SevenNet-l3i5 (machine-learned potential) gives a selenium atom occupying a sulfur lattice site (2-fold site) in rhombohedral NaBS2 (space group R-3c) (1 in every 24 substituted) a substitutional energy of 0.72 eV.
MGGAC predicts that the (110) tetragonal Ta2MnFe surface (space group P4/mmm) (8.6 Å thin film) has a calculated energy gap of 0.00 eV.
DFT-HSE06 predicts that a germanium atom occupying a phosphorus lattice site (site 4 of 5) in monoclinic In4Al2NP5 (space group Pm) (1 in every 10 substituted) (remark: doubtful) has a total spin magnetic moment of the cell of 0.250 Bohr magnetons and a maximum local spin moment of 0.063 Bohr magnetons.
MACE-MPA-0 (machine-learned potential) predicts that Hf substituting for V in Ta2VSi2 (space group P4/mbm) (1 in 6) has a substitutional energy of -0.05 eV.
DFT-HSE06 predicts that a gallium atom occupying a boron lattice site (site 1 of 3) in tetragonal BaYB12 (space group P4/mmm) (1 in every 24 substituted) has a substitutional energy of 2.70 eV.
PBEsol+DMFT gives a (100) film of Mn2AlSi (about 8 Å thick (on the ordered crystal's own axes), with In for the outermost Al) a calculated energy gap of 0.00 eV.
DFT-PBEsol predicts that a vanadium atom occupying an indium lattice site in rock-salt InSe (doped with 25% vanadium) has a density of electronic states g(E) within roughly 0.4 eV on either side of the Fermi level of 0.540 states/eV per atom, a DOS spin polarization near EF of 36.34 %, a total spin magnetic moment of the cell of 3.164 Bohr magnetons and a maximum local spin moment of 2.879 Bohr magnetons.
TASK gives Sn substituting for Nb (6-fold site) in Ba2Nb2O7 (space group Cmc21) (1 in 8) a total spin magnetic moment of the cell of 1.024 Bohr magnetons and a maximum local spin moment of 0.494 Bohr magnetons.
DFT-PBEsol gives a nickel atom occupying a platinum lattice site in tetragonal PtPd6Ag (space group P4/mmm) (1 in every 4 substituted) a lattice constant a of 3.890 Å, a c of 7.780 Å, a doped-site bond distance d_avg, averaged over the 12 nearest neighbours of 2.708 Å and a relative change in volume per atom of -0.736 %.
DFT (LDA) gives the (100) tetragonal Cs2IrClBr5 surface (space group I4mm) (3.7 Å thin film) (remark: doubtful: it includes the strain energy of another functional's geometry) a specific surface energy of 0.21 J m⁻².
DFT (LDA) gives an isolated sheet of monoclinic ZrVSe4 (space group P2/m) (2 ML) a density of electronic states g(E) within roughly 0.2 eV on either side of the Fermi level of 0.614 states/eV per atom, a DOS spin polarization near EF of 74.72 % and a maximum local spin moment of 1.090 Bohr magnetons.
DFT-PBEsol predicts that the (100) tetragonal Al3B2As5 surface (space group I-4m2) (7.4 Å thin film) has an ionization potential of 4.72 eV.